First-principles data

| compound | space group | theory | result |
|---|---|---|---|
| Ni3B2O6 | #58 | r2SCAN+U | crystal density 4.86 g/cc; decomposition energy (negative if stable) -11 meV per atom |
| In2Cs3I7 | #12 | r2SCAN+rVV10 | crystal density 4.16 g/cc; decomposition energy (negative if stable) 69 meV per atom; cohesive energy 2.61 eV/atom |